DFT results

DFT (r2SCAN) gives CeN2TeTh (space group I4mm) a formation energy of -1.93 eV per atom.

r2SCAN+rVV10 predicts that Br3RbSr (space group R-3) has a field gradient Vzz (Rb) of 0.93 ×10²¹ V/m², a field gradient's asymmetry (Rb) of 0.00, a quadrupole coupling size (Rb) of 2.99 MHz, a highest NQR line (Rb) of 1.49 MHz, a field gradient Vzz (Sr) of 0.00 ×10²¹ V/m² and a field gradient Vzz (Br) of -3.20 ×10²¹ V/m².

DFT (r2SCAN) gives MgZr5 (space group P-62m) a volume of 23.1 Å³ per atom.

r2SCAN+rVV10 gives BiSb2Y3 (space group P-3m1) an elastic constant (C11) of 114 GPa, an elastic constant (C12) of 32.1 GPa, an elastic constant (C13) of 46.1 GPa, an elastic constant (C33) of 100 GPa, an elastic constant (C44) of 54.7 GPa and an elastic constant (C14) of 19.7 GPa.